First-principles data

free-standing (111) slab of monoclinic (P21/c) ZrO2 with 6 cation layers, bare, 1 Ti replacing Zr per 49 Å² cell, dopants in the second cation layer of the film / r2SCAN+rVV10 (remark: this method missed its lab check) / energy change on moving Ti from the slab centre to this site (negative if favourable) -0.156 eV per Ti
free-standing (010) slab of polar orthorhombic (Pca21) HfO2 with 6 cation layers, polar axis c, 2×1 cell, bare, doped with 1 Ti for Hf per 53 Å² cell, dopants in the second cation layer at the face with the higher vacuum level before doping / LDA on r2SCAN+rVV10 geometries (remark: the same calculation in r2SCAN+rVV10 missed its lab check) / energy change on moving Ti from the slab centre to this site (negative if favourable) -0.403 eV per Ti